DFT results

1. VTiHf2O8 (Pmm2, no. 25), uniaxial strain ε = -1.6% along [010]: DFT-r2SCAN longest V bond length in the first coordination shell 1.979 angstrom, average strain perpendicular to the loading direction 0.517 %